Calculated properties

| Crystal | Symmetry | Theory | Remark | Result |
|---|---|---|---|---|
| SrY2S4 | Cmcm | r2SCAN + spin-orbit coupling | - | undoped conductivity σ divided by scattering time τ at 900 K 0.00018 ×10¹⁸ per Ω m s |
| D022 tantalum trialuminide | I4/mmm | r2SCAN + spin-orbit coupling | The undoped crystal's own electrons and holes change the coefficient by 10 μV/K or more up to 10²¹ per cm³ at 300 K, up to 10²¹ at 600 K and up to 10²¹ at 900 K, and the second set's often at heavier doping and lower temperature too. Those values, of which some even have their sign reversed, hang on the overlap, and on giving electrons and holes the same relaxation time. HSE06 gives these bands no gap | σ$_{aa}$/τ at zero doping and T = 300 K 53 ×10¹⁸ per Ω m s; σ$_{aa}$/τ at zero doping and T = 600 K 59 ×10¹⁸ per Ω m s; σ$_{aa}$/τ at zero doping and T = 900 K 67 ×10¹⁸ per Ω m s; undoped conductivity σ along lattice vector c divided by scattering time τ at 300 K 44 ×10¹⁸ per Ω m s; undoped conductivity σ along lattice vector c divided by scattering time τ at 600 K 58 ×10¹⁸ per Ω m s; undoped conductivity σ along lattice vector c divided by scattering time τ at 900 K 73 ×10¹⁸ per Ω m s |
| calcium triphosphide | P$\bar{1}$ | r2SCAN + spin-orbit coupling | The undoped crystal's own electrons and holes change the coefficient by 10 μV/K or more up to 10¹⁹ per cm³ at 300 K, up to 10²⁰ at 600 K and up to 10²⁰ at 900 K, and the second set's often at heavier doping and lower temperature too. Those values, of which some even have their sign reversed, hang on the gap, and on giving electrons and holes the same relaxation time. r2SCAN usually makes a gap too narrow. HSE06 gives these bands a gap of 0.33 eV | σ/τ (no doping, third principal direction, T = 300 K) 0.38 ×10¹⁸ per Ω m s; σ/τ (no doping, third principal direction, T = 600 K) 1.3 ×10¹⁸ per Ω m s; σ/τ (no doping, third principal direction, T = 900 K) 2.8 ×10¹⁸ per Ω m s |
| HfPtSi | Pnma | r2SCAN + spin-orbit coupling | The undoped crystal's own electrons and holes change the coefficient by 10 μV/K or more up to 10²⁰ per cm³ at 300 K, up to 10²¹ at 600 K and up to 10²¹ at 900 K, and the second set's often at heavier doping and lower temperature too. Those values, of which some even have their sign reversed, hang on the overlap, and on giving electrons and holes the same relaxation time. HSE06 gives these bands no gap | undoped conductivity σ along lattice vector c divided by scattering time τ at 300 K 11 ×10¹⁸ per Ω m s; undoped conductivity σ along lattice vector c divided by scattering time τ at 600 K 19 ×10¹⁸ per Ω m s; undoped conductivity σ along lattice vector c divided by scattering time τ at 900 K 26 ×10¹⁸ per Ω m s |